First-principles data

## low-density a-InGaZnO4 (ρ = 4.75 g/cm³), Zn atom (bonded to 3 O; 2.50 Å from the defect) at two interstitial H from a split H2 (charge 0; as one H on metal and a hydroxyl; the metals nearest to either H are Zn at 1.6 Å, Ga at 2.5 Å, Zn at 2.5 Å, Ga at 3.2 Å and In at 3.7 Å)
LAK on r2SCAN geometries results
remark: such values missed their lab check; a learned potential made the glass
⁶⁷Zn quadrupole coupling C_Q (eQV_zz/h): 55.4 MHz

## Si(100)(2×1) with two F atoms per dimer (one on each Si), etch step Br2(g) → Br (on a further Si) + Br (on a further Si), with the surface's Si-Si parted (the first reaction of Br2 near the Si-Si back bond of (*Si)SiF3; once the site has reacted with 2 F2), A_cell = 1.18 nm²
HSE06-D3(BJ)//r2SCAN+rVV10 results
remark: its k-points omit Γ, so the gap may be too wide
calculated energy gap Eg of the thin slab with its surface states prior to the reaction: 2.08 eV
highest occupied level of the slab relative to the vacuum level before reaction: -7.27 eV
pre-reaction lowest unoccupied energy level of the slab with respect to vacuum: -5.18 eV
calculated thin-slab energy gap at the reaction saddle point, taking surface states into account: 1.80 eV
calculated bandgap of the thin slab with surface states in the adsorbed-product configuration: 2.13 eV

## ferroelectric Pca2_1 Hf0.5Zr0.5O2(001) film sandwiched between Mo(110) electrodes under short-circuit conditions, 8 cation planes thick, ordered alloy, bcc Mo strained to fit the film, abrupt single-domain model, polarization counted from cubic fluorite, with Mg in place of all the outermost cations and 1 O removed for each outermost cation at its top interface, polarized toward the top interface
LDA on r2SCAN+rVV10 geometries results
remark: not checked against measurements; the film became distorted at an interface
internal electric field along the film normal (positive along the polarization): 3.4 MV/cm

## otherwise hydrogen-terminated Ge(110) surface, loss peak (mostly the Ge-H stretch of GeH bonded to three Ge; the lower in wavenumber of 2 such) in the infrared difference spectrum (after less before, reacting groups only, field normal to the surface, 20 cm-1 line width) of the step BH3(g) → BH2* + H* (at two bonded surface atoms (bare Ge and bare Ge)), 1.4 nm² per periodic cell
r2SCAN+rVV10 results
remark: the product may have lower forms
vibrational frequency in the harmonic approximation: 2020 cm^-1

## gaseous YCl2(OSiMe3)⁺, doublet, cation of: dichloro(trimethylsiloxo)yttrium
ωB97X-D3(BJ) results
minimum Y–Cl distance between central atom and ligand: 2.402 Å
maximum centre-to-ligand Y–Cl distance: 2.419 Å
Y–O separation: 2.082 Å
∠Cl–Y–Cl: 114 degrees
Cl-Y-O bond angle (min.): 100 degrees
θ_max(Cl–Y–O): 104 degrees

## clean m-HfO2(001), surface Hf atom (bonded to 6 O, and to F of the adsorbate; 1.0 Å below the adsorbate-free surface's top heavy atom) beside reacted SiF4 (split into F3Si (on Hf and O) and F (on Hf)), adsorbed at a surface density of 0.95 × 10¹⁴ per cm²
HSE06 ΔSCF on r2SCAN+rVV10 geometries results
remark: its lab check passed, but had no case like this; the surface is metastable, as it has a lower form; other products may be lower; less sure for a transition metal in a compound
Hf 4f7/2 BE shift from the substrate signal: -0.01 eV

## Al(CH3)ClI* → Al(CH3)I* + Cl* over the clean Al-terminated D023-ZrAl3(110) surface
rev-vdW-DF2 results
Al-Cl bond length in the transition state (breaking bond): 3.21 Å
transition-state imaginary-mode wavenumber with immobile slab atoms, sign dropped: 49 cm^-1
net adsorbate charge at the transition state from Bader analysis: -1.23 e
zero-point energy correction to the forward activation energy: -0.01 eV

## aqueous cleavage of the Si-O bond of SiF-O at a corner of the cube Si8O12, whose other corners bear H (a cluster model of SiO2) by HF, microsolvated by 3 extra waters, 1 mol/L etchant, associative route
ωB97M-V/SMD//B3LYP-D4 results
remark: this method missed its lab check; the change with temperature is unreliable
Δ‡G at 80 °C (greatest increase from the reactants or any preceding local minimum): 75.2 kJ/mol
log10 of the pseudo-first-order Eyring rate constant per bond in s⁻¹ at 80 °C and 1 mol/L etchant: 1.7